The (010) surface of MnFeP2 [Pmn21, #31] (t_film = 15.5 Å) was studied in PBE, where its work function equals 4.7 eV.
The (100) surface of SnSi2Ge3 [Pmn21, #31] (H-terminated 8.1 Å slab) was studied in LAK, where its CBM depth below vacuum equals 3.1 eV.